Computed values

| Compound | Space group | System | Functional | Remark | Result |
|---|---|---|---|---|---|
| Ti2AlC | P63/mmc | Cd migration by the interstitial mechanism | r2SCAN | - | μ(Cd) at the transition state 0 μB; V_rel (saddle point) 17.3 Å^3; minimum Cd-Al distance at the transition state 2.42 angstrom; minimum Cd-Ti distance at the transition state 2.80 angstrom |
| the reaction HCOOH* → HCO* + OH* on Mo(110) precovered with 3.6 PF3 per nm² | - | 1.12 nm² cell | harmonic transition-state theory on rev-vdW-DF2 | this method missed its lab check on clean surfaces' barriers | log10(k1/s⁻¹), forward step, T = 200 °C 10.9; log10(k1/s⁻¹), forward step, T = 300 °C 11.3; log10(k1/s⁻¹), forward step, T = 400 °C 11.7; 300 °C reverse rate constant per site at unit coverages, log10(k/s⁻¹) -3.1 |